| Crystal | Space group | System | Theory | Remark | Result |
|---|---|---|---|---|---|
| hafnium monocarbide | Fm-3m | solute Au atoms, rich limits set by the pure elements or spontaneous vacancies, ignoring other compounds | optB86b-vdW on r2SCAN geometries | the same calculation in r2SCAN missed its lab check; this route is in doubt | activation energy for Hf-vacancy-mediated diffusion at equilibrium under Hf-rich conditions, referenced to the most stable site 13.41 eV; activation energy for Hf-vacancy-mediated diffusion at equilibrium under C-rich conditions, referenced to the most stable site 9.15 eV |
| hafnium diboride | P6/mmm | solute Si atoms, rich limits set by the pure elements or spontaneous vacancies, ignoring other compounds | DFT-r2SCAN | this method missed its lab check; may not be converged with the cell's size; this route is in doubt | activation energy for Hf-vacancy-mediated diffusion at equilibrium under Hf-rich conditions, referenced to the most stable site 13.64 eV; activation energy for Hf-vacancy-mediated diffusion at equilibrium under B-rich conditions, referenced to the most stable site 5.61 eV |